crystal; system; theory; remark; bond-averaged H-O ICOHP for added H atoms with O coordination number 1 [eV]; mean BO(H–O) by ICOBI, added H bonded to 1 O
initially uncovered monoclinic-phase WO₃ (001) facet following adsorption of 1.8 HCl per square nanometre; 1.08 nm² slab cell; r2SCAN+rVV10; from a provisional projection; -9.16; 0.74
a rearranged form of fluorinated α-Al2O3(1-102), with terminal F and bridging F, after adsorbing 6.6 HF per nm²; 1.22 nm² cell; r2SCAN+rVV10; "a rebuilt layer, which a real surface needn't reach; from a provisional projection"; -9.13; 0.74
fluorinated bixbyite Y2O3(111), with 3.1 bridging F per nm², after adsorbing 3.1 HF per nm²; 1.94 nm² cell; r2SCAN+rVV10; "a rebuilt layer, which a real surface needn't reach; from a provisional projection"; -9.39; 0.83